Simulation summary

Q: What does r²SCAN+rVV10 give for the (10-11) surface of SrMn2F6 in P-31m (7.0 Å film) (remark: doubtful: the result may have an error that comes from the set-up or the analysis)?
A: The max. atomic spin moment m_s is 4.374 Bohr magnetons.

Q: What does r²SCAN+SOC give for a Ga-on-Sn substitution (Ga(Sn)) (site 1 of 2) in Sn₆Ru₄Ca in I4̄2m (1 in 18) (remark: doubtful: it includes the strain energy of another functional's geometry)?
A: The substitution energy is 0.5 eV.

Task: estimate the RS-DDH result for Pd substituting for Al in delafossite CuAlO2 in R-3m (1 in 13).
Answer: M_tot per cell 1 Bohr magnetons

Task: estimate the vdW-DF2 result for the Al₆CuCo₅ (010) surface in Cmmm (12.1 Å film).
Answer: magnetic moment per atom 0.0 Bohr magnetons per atom

Task: estimate the r²SCAN result for the SnZn₂Sc₂ (100) surface in P4/mbm (10.2 Å film).
Answer: density of electronic states g(E) within roughly 0.2 eV on either side of the Fermi level 0.643 states/eV per atom

Q: What does TASK give for the (100) surface of SrAuP in I-4m2 (6.4 Å film)?
A: The density of electronic states g(E) within roughly 0.2 eV on either side of the Fermi level is 0.412 states/eV per atom.

Task: estimate the GGA-PBEsol result for a neutral Co vacancy (site 1 of 5) in Co7Ge in Pmm2 (32-atom cell, Ge-rich).
Answer: defect formation enthalpy ΔH_f 2.0 eV

Task: estimate the r²SCAN result for Cu₂RuTi₃ in P4/mmm.
Answer: cell parameter a 3.073 angstrom and c lattice constant 9.134 angstrom